DFT results

We ran harmonic transition-state theory on r2SCAN+rVV10//rev-vdW-DF2 on the reaction MoCp(NO)* → Mo(Cp)* + NO* on Mo(110) (remark: the same calculation in rev-vdW-DF2 missed its lab check on barriers; only an estimate, as no saddle converged) and found that its base-10 logarithm of the forward reaction rate constant in s⁻¹ at 200 °C is 2.0, its base-10 logarithm of the forward reaction rate constant in s⁻¹ at 300 °C is 4.0, its base-10 logarithm of the forward reaction rate constant in s⁻¹ at 400 °C is 5.4 and its log10 kb (s⁻¹ per site, unit coverages) at 300 °C is 5.2.
When the reaction O-H* + HfCl4 → O-HfCl3* + HCl at a full inhibitor layer of bis(dimethylamino)dimethylsilane (bound by SiMe2(NMe2)2 + H* → SiC4H12N* + C2H7N; 1.4 per nm²) on Cu2O(100) with 5.6 bridging OH per nm² (a model of copper's native oxide) (1.43 nm² cell) is calculated with r2SCAN+rVV10 (remark: not checked against measurements), the TS energy relative to separated reactants is -0.62 eV, the surface reaction barrier starting from the adsorbed state is 1.16 eV, the change in transition-state energy on inhibition, inhibited minus uninhibited, most favourable site on each surface is 0.30 eV, the reaction energy before product desorption, relative to the separated reactants is -0.86 eV and the ΔE_rxn (separated reactants → separated products) is -0.67 eV.